Computed values

We ran HSE06+D3(BJ) on Y3B2 (space group R-3m) and found that its volume per atom is 22 Å³ per atom.

When MoW3Si2C6 (space group No. 156) is calculated with PBEsol+SOC, the average DOS within approximately ±0.4 eV of the Fermi level is 0.486 states/eV per atom.